Computed values

NaCl-type yttrium monoselenide, Te$_{Se}$, 1 of 16 replaced
functional: r2SCAN
ΔE$_{sub}$: 1.18 eV